First-principles data

MnFe₂O₆ [P312] | r²SCAN+U | largest local moment: 4.00 μ_B | magnetisation μ0M: 0.14 T | energy change from FM to the most stable non-FM ordering: -51 meV per magnetic atom